[ωB97X-D3(BJ)] gas-phase ligand exchange YCp3 + AlCl3 → YCp2Cl + AlCpCl2: length of the first reactant's yttrium–carbon bond undergoing reaction = 2.64 Å, first-reactant Mayer bond order for the Y–C bond that undergoes reaction = 1.49, q_Hirshfeld(Y) in the first reactant = 0.56 e, internuclear distance of the reacting Al–Cl bond in the second reactant = 2.07 Å, BO_Mayer(Al–Cl) of the reacting bond in reactant 2 = 1.27, Al Hirshfeld charge (reactant 2) = 0.54 e